crystal, space group, theory, ΔHf [eV per atom]
La₂CuSi, "P2₁/m, No. 11", DFT-r2SCAN, -0.5
KHoS₂, "R3̄m, No. 166", r2SCAN+rVV10, -2.2
Ti12RhIn3, P4/mmm, DFT-r2SCAN, -0.2
Ba2Mn3(SeO3)6, P21/c, r2SCAN+U, -1.6